Simulation summary

Task: estimate the HSE06 result for Sr₃Al₂NbO₉ (P3̄m1).
Answer: theoretical band gap 0.00 eV

Task: estimate the HSE06 result for Tl3AgS2 (C2/m).
Answer: theoretical band gap 1.21 eV